Crystal; Space group; System; Theory; Workfunction [eV]
tetragonal Ti4CoBi2; I4/mcm, #140; (101)-oriented surface, 8.7 Å thin film; PBEsol; 3.81
tetragonal LuAg4; I4/m, #87; (101)-oriented surface, 10.5 Å thin film; vdW-DF; 4.04
Mg4In3; Immm; (001) surface, 11.1 Å film; PBEsol; 3.61
tetragonal RhAl8; I4/mmm, #139; (100)-oriented surface, 16.8 Å thin film; r²SCAN; 3.99
tetragonal HfZrSi2; P4/mmm, #123; (110)-oriented surface, 13.3 Å thin film; r²SCAN; 4.58
Hf2CoSn; P21/m; (100) surface, 5.4 Å film; r2SCAN+rVV10; 4.32
Y4Ru2Ag; -; (0001) film, about 8 Å thick (on the ordered crystal's own axes), with La for the outermost Y; HSE06; 2.24
orthorhombic LiO2; Pbca, #61; (100)-oriented surface, 7.7 Å thin film; r²SCAN; 5.70